1. Ca-Mg compound Ca₄Mg [P4̄2₁c], (001) face, slab thickness = 15.4 Å: WC (remark: doubtful: it includes the strain energy of another functional's geometry) surface energy 0.77 J/m2
2. Y₂FeC₂ (yttrium iron carbide) [C2/m], (001) face, slab thickness = 11.3 Å: HSE06 (remark: doubtful: it includes the strain energy of another functional's geometry) surface energy 1.98 J/m2
3. InGaTe₃ (indium gallium telluride) [P1], V_Te⁰ (next to 2 Ga and 1 In), 30-site supercell, all Δμ = 0 relative to the elemental phases: PBEsol defect formation energy 1.78 eV
4. KYO₂ (potassium yttrium oxide) [P6₃/mmc], V_K⁰, 32-atom supercell: LDA net spin moment of the cell 0.998 μB, largest spin moment on one atom 0.080 μB
5. Co4Pt5Ni [P4/mmm], Mn substituting for Co (site 2 of 2), 25% Mn: HSE06 density of states within about 0.4 eV of the Fermi level 0.378 states/eV per atom, spin polarisation near the Fermi level -40.47 %, net spin moment of the cell 13.73 μB, largest spin moment on one atom 4.322 μB
6. A15 Cr₃Rh: MS1 theoretical band gap 0.00 eV; vs expt.: band gap 0 eV (A15, a metal, no gap)
7. Cu₂ZrS₃ (copper zirconium sulfide) [C2/m]: HSE06 energy of formation -1.05 eV/atom
8. ScAgSn [P63mc], (10-10) surface, 15.8 Å film: PBEsol density of states within about 0.2 eV of the Fermi level 0.506 states/eV per atom
9. WAlN2 [P3m1], (11-20) surface, 6.0 Å film: r2SCAN surface energy 1.76 J/m2
10. (100) CuSbSe surface [Pmn2₁], slab thickness = 5.7 Å: r2SCAN mean distance to the nearest neighbour 2.462 Å, distance between the film's outermost nuclei 4.017 Å, shortest distance between two atoms 2.378 Å
11. MgPt₃O₈ (magnesium platinum oxide) [R3̄m], ultrathin sheet, 1-layer-thick film: rVV10 cleavage energy 0.46 J/m2
12. inverse Heusler Mn2FeAl [F-43m], (110) surface, 8.0 Å film: PBEsol (remark: doubtful) mean distance to the nearest neighbour 2.375 Å, distance between the film's outermost nuclei 6.348 Å, shortest distance between two atoms 2.315 Å
13. SnBiSe₃ (tin bismuth selenide) [P2₁/m]: HSE06 density of states within about 0.2 eV of the Fermi level 0.308 states/eV per atom
14. CoO (cobalt oxide) [P6₃mc], (101̄0) face, slab thickness = 4.7 Å: PBEsol (remark: not the ground state) largest spin moment on one atom 2.033 μB
15. Hf-Ti-In-Al compound HfTiInAl [P4mm], Ti_Hf⁰, 32-site supercell, all Δμ = 0 relative to the elemental phases: PET-OMAD-S (machine-learned potential) defect formation energy 0.00 eV
16. Ti₃InN (titanium indium nitride) [Cmmm], S_N, sublattice concentration 1/6: r2SCAN density of states within about 0.4 eV of the Fermi level 0.661 states/eV per atom
17. Ge₃SiC [C2/m], V_Ge⁰ (next to 1 C), 30-atom supercell: AM05 density of states within about 0.4 eV of the Fermi level 0.215 states/eV per atom
18. YRe4Si2 [P42/mnm], (001) surface, 6.2 Å film: PBEsol work function 4.73 eV
19. (001) rutile VO₂ surface [P4₂/mnm], slab thickness = 4.2 Å: PBEsol density of states within about 0.2 eV of the Fermi level 0.367 states/eV per atom, spin polarisation near the Fermi level 97.42 %, largest spin moment on one atom 0.577 μB
20. Nb₂O₅ (niobium oxide) [C2/m]: vdW-DF-cx (remark: doubtful: it relaxed to a cell whose proportions differ from the given one's by over 8%) bulk modulus 64 GPa
21. Zn₄SeTe₂S [Cm]: r2SCAN transverse speed of sound in a polycrystal 2.297 km/s, elastic Debye temperature 262.8 K
22. In3GaTe2Se2, sheet: PBEsol+D3(BJ) (remark: doubtful: it includes the strain energy of another functional's geometry) energy of mixing from In3GaSe4 and In3GaTe4 as such sheets 13.91 meV/atom
23. Pb2HgSnSe4 [P2/m]: LDA (remark: doubtful: it includes the strain energy of another functional's geometry) energy of formation -0.38 eV/atom
24. TaWMo₂S₈ (tantalum tungsten molybdenum sulfide) [Pm], Mo_S⁰ (site 5 of 8), 24-site supercell, all Δμ = 0 relative to the elemental phases: r²SCAN+SOC (remark: doubtful: it includes the strain energy of another functional's geometry) defect formation energy 4.46 eV